Task: estimate the LDA result for intermetallic Co$_3$Pd$_2$ in P3m1.
Answer: mean density of states in a window of roughly ±0.4 eV centred on E$_F$ 1.125 states/eV per atom, near-E$_F$ spin polarization -56.49 % and maximum spin magnetic moment on a single atom 1.875 μB

Task: estimate the LDA result for Zn substituting for Pd (next to 3 Au, 5 Mg and 4 Pd) in Mg4Pd5Au4 in P-1 (1 in 10).
Answer: mean density of states in a window of roughly ±0.4 eV centred on E$_F$ 0.325 states/eV per atom